| compound | system | theory | remark | binding energy offset of the hafnium 4f7/2 photoemission peak from the substrate's own peak [eV] | Hf 4f7/2 initial-state shift vs. the substrate line [eV] | ΔBE_final(Hf 4f7/2) vs. substrate peak [eV] |
|---|---|---|---|---|---|---|
| amorphous HfO2 with 6.7 OH per nm² | surface Hf atom (bonded to 6 O, and to O of the adsorbate; 3.3 Å below the adsorbate-free surface's top heavy atom; one of 2 alike) beside intact adsorbed Ti(OMe)4, coverage 0.84 per nm² | r2SCAN ΔSCF on r2SCAN+rVV10 geometries | its lab check passed, but had no case like this; one small patch, and a learned potential made the glass; a bond of the surface opens; less sure for a transition metal in a compound | -0.02 | -0.04 | 0.02 |